Simulation summary

Crystal	Symmetry	System	Method	Remark	Total energy with respect to the ferromagnetically initialised solution [meV per Co atom]
face-centered cubic cobalt metal	-	spin-unpolarized	PW91	doubtful: it includes the strain energy of another functional's geometry	167.6
cubic perovskite SrCoO3	Pm-3m	no spin	DFT (PBE)	-	463.5
C14 Laves phase TaCo2	-	spin-unpolarized	RPBE	doubtful: it includes the strain energy of another functional's geometry	2.92
TaNb3Co8	P3m1	no spin	r2SCAN meta-GGA	doubtful: it includes the strain energy of another functional's geometry	67.90